Crystal & System & Functional & Remark & Work function change upon coating (vacuum level shift, no band bending) [eV] \\
\hline
uncoated rutile-phase GeO$_{2}$(110) & ordered monolayer of C6H6O (R-OH → RO* + H*, R = phenyl, H* on a surface anion), 3.74 × 10¹⁴ molecules/cm², 2 per cell & rev-vdW-DF2 & this kind of calculation missed its lab check; sensitive to the slab's thickness; such changes were mostly too negative & -1.35 \\
bare β-Ga2O3(010) & ordered monolayer of the thiol C12H26S (R-SH → RS* + H*, R = dodecyl, H* on a surface anion), 1.46 molecules per nm², 1 per cell & optB88-vdW on rev-vdW-DF2 geometries & this kind of calculation missed its lab check; such changes were mostly too negative & -1.34 \\